DFT results

orthorhombic tridymite (SiO2) (space group C2221), +1.5% uniaxial strain along [010] | PBEsol | strain energy: 0.586 meV/atom | longitudinal stress in uniaxial tension (+) or compression (−): 1.005 GPa